Calculated properties

Ta-Ru-Al-Zn compound TaRu3AlZn (space group I4/mmm) / GGA-PBEsol / mean density of states in a window of roughly ±0.4 eV centred on EF: 0.638 states/eV per atom / arithmetic mean of the Voigt and Reuss shear moduli: 108.6 GPa / aggregate Young's modulus Y (VRH): 281.9 GPa / highest Gamma-point phonon wavenumber of the calculated cell: 323.8 cm^-1 / Poisson's ratio (Hill): 0.298 / longitudinal sound speed in the polycrystalline material: 5.761 km/s
Ta2AgCl12 (tantalum silver chloride) (space group P-1) / BEEF-vdW (remark: doubtful: the average over energy may be far from the value at the Fermi level itself, and can even change the other way) / mean density of states in a window of roughly ±0.4 eV centred on EF: 0.238 states/eV per atom